Simulation summary

optB86b-vdW on r²SCAN geometries gives Ca diffusion by exchange with a vacancy in TiSi (Pnma, no. 62) (on the Si site, paired with a V_Si, axes b < c < a) (remark: not checked against measurements; the host rearranges differently round the pair and the lone vacancy; in the lowest pair an atom of Ti has filled the Si vacancy and left its own site empty) a solute–vacancy binding enthalpy at 0 K (positive when the pair is bound) of 1.75 eV.